Calculated properties

| Crystal | Case | Functional | Remark | Result |
|---|---|---|---|---|
| OH-terminated m-HfO2(-111) (terminal OH: 2.3 nm⁻², bridging OH: 2.3 nm⁻²) | C atom (bonded to O and Ru; one of 2 alike) of intact adsorbed RuCpEt(CO)2, surface coverage 0.76 nm⁻² | r2SCAN ΔSCF on r2SCAN+rVV10 geometries | its lab check passed, but had no case like this | C 1s core-level binding energy (CLBE, from the surface's pre-adsorption vacuum level, aligned to one measured peak) 292.67 eV |
| α-cristobalite SiO2(101) slab with single (Q3) silanols at a coverage of 4.9 nm⁻² | C atom (in CH5InN; bonded to 3 H and In) of the adsorbed product of the step O-InMe2* + NH3 → O-InMe(NH2)* + CH4 (earlier: InMe3 binds at O-H and loses Me as CH4), surface coverage 0.61 nm⁻² | r2SCAN ΔSCF on r2SCAN+rVV10 geometries | its lab check passed, but had no case like this; the product may have lower forms | C 1s core-level binding energy (CLBE, from the surface's pre-adsorption vacuum level, aligned to one measured peak) 290.10 eV |
| clean Ru(0001) | C atom (bonded to O and Co, and to 3 Ru of the surface) of intact adsorbed Co(CO)3(NO), surface coverage 0.99 nm⁻² | RPBE ΔSCF on r2SCAN+rVV10 geometries | its lab check passed, but had no case like this; partly dissociated, with a bond stretched by over 18% | C 1s core-level binding energy relative to EF (calibrated against one experimental peak) 285.43 eV |
| dimerized Si(100) (2×1) with a monolayer of F, one on each dimer atom | C atom (in C8H24N4Ta; bonded to 3 H and N; one of 8 alike) of reacted Ta(NMe2)5 (split into C8H24FN4Ta (with F from the slab, with no bond to the surface) and C2H6N (on Si)), surface coverage 0.85 nm⁻² | PBEsol ΔSCF on r2SCAN+rVV10 geometries | its lab check passed, but had no case like this; other products may be lower | C 1s core-level binding energy (CLBE, from the surface's pre-adsorption vacuum level, aligned to one measured peak) 291.00 eV |